matlockite-type BaFCl (P4/nmm), (100) surface, 10.9 Å film by HSE06 => valence band maximum below the vacuum level 6.91 eV
hexagonal BaPdP (P$\bar{6}$m2, No. 187), (11$\bar{2}$0) surface, 8.3-Å-thick slab by r²SCAN+SOC => density of states within about 0.2 eV of the Fermi energy 0.614 states/eV per atom
monoclinic CsCr$_5$Se$_8$ (C2/m, No. 12), neutral Cr interstitial ($\mathrm{Cr_{i}}$), calculated in a cell of 28 atoms by optPBE-vdW (remark: doubtful: the moment doesn't fit the electron count, so bands are partly filled on this k-mesh) => calculated electronic gap between occupied and empty levels 0.000 eV
Mg2CdZnSe4 (Cm), (010) surface, 10.4 Å film by HSE06 => electron affinity χ 3.52 eV
RhNi3Se8 (P-3m1), sheet, 1 layer by r²SCAN-L => calculated bandgap 0.00 eV
4H-Ag (P6$_3$/mmc, No. 194), (11$\bar{2}$0) surface, 8.6-Å-thick slab by SCAN+rVV10 (remark: doubtful) => density of states within about 0.2 eV of the Fermi energy 0.138 states/eV per atom
orthorhombic MgGaNO (Pca2$_1$, No. 29), (1 0 0) surface, 8.4-Å-thick slab by LDA => valence band maximum below the vacuum level 5.33 eV
monoclinic V$_2$CrS$_6$ (C2/m, No. 12) by PBEsol+DMFT => maximum dynamically screened moment of a d shell in the paramagnetic state 2.570 μB, largest instantaneous d-shell moment m$_{inst}$ 2.948 μB
Ag3Cu2Al2 (R3m), Ni substituting for Cu (next to 6 Ag and 6 Cu), 1 in 8 by r2SCAN => substitutional energy 0.41 eV
rhombohedral SnGe$_3$Si$_6$ (R3m, No. 160), As dopant on a Si site ($\mathrm{As_{Si}}$) (site 6 of 6), 1-in-42 replacement by MACE-MPA-0 (machine-learned potential) (remark: doubtful) => substitutional energy 0.22 eV
hexagonal Sc$_3$Co$_2$In$_4$ (P$\bar{6}$, No. 174), Fe dopant on a Co site ($\mathrm{Fe_{Co}}$) (6-fold site), 1-in-6 replacement by PBEsol => density of states within about 0.4 eV of the Fermi energy 0.641 states/eV per atom, spin polarization P close to the Fermi level -16.72 %, total magnetization of the cell 2.106 μB, largest on-site spin moment 1.936 μB
tetragonal Ti$_2$CoPd (P4/mmm, No. 123), Nb dopant on a Ti site ($\mathrm{Nb_{Ti}}$), 1-in-16 replacement by r2SCAN => a 2.895 Å, lattice constant c 6.894 Å, average nearest-neighbor distance at the 12-coordinate dopant site 2.772 Å, change in cell volume per atom 0.086 %